Computed values

DFT-r2SCAN run on cubic InAs (F-43m, #216), [211] tensile deformation with full transverse and shear relaxation (remark: on a coarse k-mesh that may miss the band edges) finished: Eg at the highest stress reached with r2SCAN = 0.00 eV
DFT-r2SCAN run on cubic ZnTe (F-43m, #216), [100] tensile deformation with full transverse and shear relaxation (remark: on a k-mesh that may miss the band edges; past the first instability in r2SCAN) finished: calculated band gap at 45% tensile strain = 0.00 eV, calculated band gap at 47.5% tensile strain = 0.00 eV
DFT-r2SCAN run on hexagonal InP (P6_3mc, #186), cleavage along the (10-10) plane, WZ, layer spacing at cut 2.41 Å, both faces In–P terminated (remark: on a k-mesh that may miss the band edges) finished: calculated band gap at a rigid opening of 0.15 Å = 1.04 eV, calculated band gap at a rigid opening of 0.3 Å = 0.98 eV, calculated band gap at a rigid opening of 0.45 Å = 0.92 eV, calculated band gap at a rigid opening of 0.6 Å = 0.86 eV, calculated band gap at a rigid opening of 0.8 Å = 0.78 eV, calculated band gap at a rigid opening of 1.05 Å = 0.68 eV
DFT-r2SCAN run on TiO2 (P42/mnm), rutile-type structure, in tension along [001], other stresses relaxed (remark: on a k-mesh that may miss the band edges) finished: calculated band gap at 0% tensile strain = 2.21 eV